Computed values

a symmetry test for piezoelectricity gives CuHoS2 (Pnma) a largest ratio of the squared effective piezoelectric coefficient e31,f to the absolute permittivity of 0.0 GPa, a piezoelectric d coefficient for hydrostatic loading of 0.0 pC/N, a highest piezoelectric charge constant in shear of 0.0 pC/N and a largest squared coupling factor of the thickness-shear mode of 0.0 %.
a symmetry test for piezoelectricity gives Pr6O8Se (P-31m) a largest ratio of the squared effective piezoelectric coefficient e31,f to the absolute permittivity of 0.0 GPa, a piezoelectric d coefficient for hydrostatic loading of 0.0 pC/N, a highest piezoelectric charge constant in shear of 0.0 pC/N and a largest squared coupling factor of the thickness-shear mode of 0.0 %.
a symmetry test for piezoelectricity gives Ba2Ta2O7 (Cmcm) a largest ratio of the squared effective piezoelectric coefficient e31,f to the absolute permittivity of 0.0 GPa, a piezoelectric d coefficient for hydrostatic loading of 0.0 pC/N, a highest piezoelectric charge constant in shear of 0.0 pC/N and a largest squared coupling factor of the thickness-shear mode of 0.0 %.
a symmetry test for piezoelectricity predicts that INa (P6_3/mmc) has a largest ratio of the squared effective piezoelectric coefficient e31,f to the absolute permittivity of 0.0 GPa, a piezoelectric d coefficient for hydrostatic loading of 0.0 pC/N, a highest piezoelectric charge constant in shear of 0.0 pC/N and a largest squared coupling factor of the thickness-shear mode of 0.0 %.